SevenNet-0 (machine-learned potential) run on CuY2PSe2 (I-4m2) finished: cell volume per atom = 29.2 Å^3/atom
MS-PBEl run on PtSbSe (P3m1) finished: electronic DOS in a window of about ±0.2 eV centered on the Fermi energy = 0.440 states/eV per atom, average v_F = 7.151 10⁵ m/s, energy relative to the P213 phase = 70.14 meV atom⁻¹
DD-r²SCANH run on C5H4N2O2 (P21/m) finished: calculated direct band gap = 6.332 eV
GFN1-xTB (tight binding) run on V2C (P-3m1) finished: B_0 = 121 GPa
HSE06 run on PdPt3Se8 (R-3), (0001) in-plane biaxial strain of +2.4% finished: calculated bandgap energy = 0.00 eV
r²SCAN+D3(BJ) run on ZrTi4Se10 (P-3m1), under 2 GPa pressure finished: cell volume per atom = 21.4 Å^3/atom
r²SCAN run on Cs2Sr2AsSb (P4mm) finished: calculated bandgap energy = 1.56 eV
PBEsol run on Hg5Se4Te (Immm) finished: E_form = -0.09 eV/atom
HSE06 run on La4GeP2Se (P2/m) finished: calculated bandgap energy = 0.00 eV
r²SCAN run on Pb6MoW3O18 (R3) finished: cell volume per atom = 15.4 Å^3/atom
r²SCAN run on L12 UAl3, uniaxial ε_[001] = +2.25%, ε_⊥ = 0 (remark: not the ground state; doubtful; without LO-TO splitting) finished: highest-frequency Γ mode without LO–TO splitting = 263 cm^-1
HSE06 run on Mg4CdHgSn2Se8 (Pm), in the unit cell of Mg4CdHgZn2Se8 (remark: doubtful: a control may not isolate what it is meant to, or may not be quite as described) finished: calculated direct band gap = 0.773 eV